Q: What does PBEsol ΔSCF on r²SCAN+rVV10 geometries give for a surface Zn atom (bonded to 3 O, and to N of the adsorbate; 1.2 Å below the adsorbate-free surface's top heavy atom) beside intact adsorbed NH3 on hydroxylated wurtzite ZnO(0001), with 5.6 bridging OH per nm² (coverage 0.92 per nm²) (remark: the slab has an unscreened polarization field; the slab's own field lowers the top's lines by roughly 0.2 eV against the substrate's; a bond of the surface opens)?
A: The Zn 2p3/2 chemical shift referenced to the substrate's own Zn 2p3/2 line is 0.39 eV.

Task: estimate the PBEsol ΔSCF on r²SCAN+rVV10 geometries result for a Zn atom (in C2H5Zn; bonded to C, and to 4 Cu of the surface) of the adsorbed product of the step ZnEt2 → ZnEt* + Et* on Cu(100) (clean surface) (coverage = 0.99/nm2) (remark: not checked against measurements; the product may have lower forms).
Answer: work-function-corrected Zn 2p3/2 core-level shift relative to Zn bonded to 2 C in gaseous ZnEt2 (adsorbate-free surface Φ added) -2.53 eV